Computed values

With r²SCAN+rVV10, we obtain for Cs2Pd2USe4 (C2/m) a states at the Fermi level per eV per atom of its element (Pd 4d) of 0.92, a states at the Fermi level per eV per atom of its element (U 6d) of 0.17, a states at the Fermi level per eV per atom of its element (U 5f) of 1.43 and a states at the Fermi level per eV per atom of its element (Se 4p) of 0.47.
With DFT (r2SCAN), we obtain for Mg3Rh3Sb (R-3m) a states at the Fermi level per eV per atom of its element (Rh 4d) of 0.57, a states at the Fermi level per eV per atom of its element (Sb 5s) of 0.079 and a states at the Fermi level per eV per atom of its element (Sb 5p) of 0.33.
Calculations on Hf3Co4Si4 (Immm) with DFT (r2SCAN) yield a states at the Fermi level per eV per atom of its element (Hf 5d) of 0.42, a states at the Fermi level per eV per atom of its element (Co 3d) of 0.66 and a states at the Fermi level per eV per atom of its element (Si 3p) of 0.16.
With DFT (r2SCAN), we obtain for Ti2RhPd (P4/mmm) a states at the Fermi level per eV per atom of its element (Ti 3d) of 1.21, a states at the Fermi level per eV per atom of its element (Rh 4d) of 0.35 and a states at the Fermi level per eV per atom of its element (Pd 4d) of 0.25.
With r²SCAN+rVV10, we obtain for BaCu2Bi2 (P4/nmm) a states at the Fermi level per eV per atom of its element (Ba 5d) of 0.20, a states at the Fermi level per eV per atom of its element (Cu 3d) of 0.13, a states at the Fermi level per eV per atom of its element (Bi 6s) of 0.024 and a states at the Fermi level per eV per atom of its element (Bi 6p) of 0.47.
With DFT (r2SCAN), we obtain for V2FePt (P4/mmm) a states at the Fermi level per eV per atom of its element (V 3d) of 0.95, a states at the Fermi level per eV per atom of its element (Fe 3d) of 0.47 and a states at the Fermi level per eV per atom of its element (Pt 5d) of 0.20.
Calculations on Ba2InGe2 (C2/m) with DFT (r2SCAN) yield a states at the Fermi level per eV per atom of its element (Ba 5d) of 0.53, a states at the Fermi level per eV per atom of its element (In 5s) of 0.053, a states at the Fermi level per eV per atom of its element (In 5p) of 0.40, a states at the Fermi level per eV per atom of its element (Ge 4s) of 0.024 and a states at the Fermi level per eV per atom of its element (Ge 4p) of 0.41.
With DFT (r2SCAN), we obtain for Sc4MgRu5 (P4/mmm) a states at the Fermi level per eV per atom of its element (Sc 3d) of 0.36 and a states at the Fermi level per eV per atom of its element (Ru 4d) of 1.22.
Calculations on Ba2Ga2Ge (C2/m) with DFT (r2SCAN) yield a states at the Fermi level per eV per atom of its element (Ba 5d) of 0.49, a states at the Fermi level per eV per atom of its element (Ga 4s) of 0.024, a states at the Fermi level per eV per atom of its element (Ga 4p) of 0.41, a states at the Fermi level per eV per atom of its element (Ge 4s) of 0.017 and a states at the Fermi level per eV per atom of its element (Ge 4p) of 0.15.
With DFT (r2SCAN), we obtain for HfMnFe4 (F-43m) a states at the Fermi level per eV per atom of its element (Hf 5d) of 0.39, a states at the Fermi level per eV per atom of its element (Mn 3d) of 0.47 and a states at the Fermi level per eV per atom of its element (Fe 3d) of 0.56.
Calculations on Fe2VGe (Fm-3m) with DFT (r2SCAN) yield a states at the Fermi level per eV per atom of its element (Fe 3d) of 0.40, a states at the Fermi level per eV per atom of its element (V 3d) of 0.35, a states at the Fermi level per eV per atom of its element (Ge 4s) of 0.008 and a states at the Fermi level per eV per atom of its element (Ge 4p) of 0.10.
With DFT (r2SCAN), we obtain for ZnGa4Al2 (P21/m) a states at the Fermi level per eV per atom of its element (Zn 3d) of 0.013, a states at the Fermi level per eV per atom of its element (Ga 4s) of 0.11, a states at the Fermi level per eV per atom of its element (Ga 4p) of 0.28 and a states at the Fermi level per eV per atom of its element (Al 3p) of 0.22.